First-principles data

Q: What does r²SCAN on r²SCAN+rVV10 geometries give for a surface Mo atom (bonded to H and 10 Mo, and to C and Hf of the adsorbate; 0.2 Å above the adsorbate-free surface's top heavy atom) beside reacted Hf(MeCp)2Me(OMe) (rearranged) on pristine Mo(110) (adsorption density 0.65 nm⁻²) (remark: other products may be lower)?
A: The atoms-in-molecules (AIM) charge on Mo in the ground state is 0.20 e and the Bader charge of Mo with the core hole (hole charge included) is -0.26 e.